Computed values

crystal  space group  case  method  density of states within about 0.2 eV of the Fermi level [states/eV per atom]
Al4N2PSb  Pm, no. 6  ε = +1.5% along [001], all other strain components zero  MGGAC  0.107
La4CuIn3  Pmm2  -  HISS+SOC  0.671